{"compound": "TiSnBa2O6", "space_group": "P4mm", "system": "initialized in the P4mm phase", "method": "SevenNet-0 (machine-learned potential)", "formation energy [eV/atom]": -2.69}
{"compound": "AgF2", "space_group": "Fm-3m", "method": "PET-MAD-S 1.6 (machine-learned potential)", "remark": "doubtful: it includes the strain energy of another functional's geometry", "formation energy [eV/atom]": -1.18, "experiment": "AgF2 (Pbca): formation enthalpy = -360 kJ/mol (298 K)"}
{"compound": "hafnium silicate (HfSiO4)", "space_group": "Imm2", "method": "DFT (r2SCAN)", "formation energy [eV/atom]": -3.30, "experiment": "HfSiO4 (hafnon (zircon structure), I41/amd): formation enthalpy = -2050.6 kJ/mol (298 K, drop solution calorimetry)"}
{"compound": "L12 PtNi3", "space_group": "Pm-3m", "method": "DFT-PBEsol", "remark": "doubtful: it includes the strain energy of another functional's geometry", "formation energy [eV/atom]": -0.04}